Calculated properties

TiTa2Si2 in P4/mbm
functional: DFT-r2SCAN
enthalpy of formation: -0.73 eV atom⁻¹

HfZr$_2$TaN$_4$ in P2/m
functional: DFT-r2SCAN
enthalpy of formation: -1.70 eV atom⁻¹

In2PAs in I-42d
functional: DFT-r2SCAN
enthalpy of formation: -0.38 eV atom⁻¹

K$_2$Na$_2$GeO$_4$ in C2/m
functional: DFT (LDA)
enthalpy of formation: -1.69 eV atom⁻¹

Ga2PAs in Cm
functional: DFT-PBEsol
enthalpy of formation: -0.35 eV atom⁻¹

Rb$_2$YScS$_4$ in P2/m
functional: SevenNet-0 (machine-learned potential)
enthalpy of formation: -1.79 eV atom⁻¹

KNa$_2$VSe$_4$ in I$\bar{4}$2m
functional: DFT-PBEsol
enthalpy of formation: -0.89 eV atom⁻¹

Au3Al2 in I4/mmm
functional: DFT-r2SCAN
enthalpy of formation: -0.30 eV atom⁻¹